According to hybrid DFT (HSE06), a Si dangling bond (backed by two O and one Si) with B in place of the Si near the interface of SiO2 on Si(111) (in the amorphous SiO2, 1.4 Å away from interface 1) (remark: one site in one model; shallow levels aren't counted) has a charge state of lowest formation energy over the whole Si band gap of 0.00 e.
At the DFT (r2SCAN) level, interstitial oxygen near the interfaces of a HfO2/SiO2 bilayer dielectric on Si(110) (0.9 Å into the amorphous SiO2 from interface 3, the second interface of SiO2 with HfO2, bonded to 1 Hf + 1 O + 1 Si at charge 0, bonded to 1 Hf + 1 Si at charge -2) (remark: one site in one model; shallow levels aren't counted; includes a wider rearrangement of the stack) shows a charge state of lowest formation energy over the whole Si band gap of -2 e.